First-principles data

crystal; space group; system; method; remark; isotropic ¹³⁹La hyperfine coupling a [MHz]; axial ¹³⁹La hyperfine coupling b (A∥ = a + 2b) [MHz]
hexagonal lanthanum(III) oxide; P-3m1; Co substitutional on La (Co_La), charge -2, spin 1, about C1 symmetry, nucleus: La with 7 O at 2.33 to 2.99 Å, 3.43 Å from the atom with the most spin, mean of 2 alike; DD-PBE0 on HSE06 geometries; "hardly checked against measurements for such a metal; the isotropic part lacks core polarization"; -2.84; -0.30